Calculations on Zr<sub>4</sub>GaSiC<sub>2</sub> [No. 187] with HSE03 yield a DOS within ~0.2 eV of E<sub>F</sub> of 0.302 states/eV per atom. Calculations on Mg5Zr4 [I4/mmm] (-2% biaxial strain in the (110) plane) with WC yield a DOS within ~0.2 eV of E<sub>F</sub> of 0.739 states/eV per atom.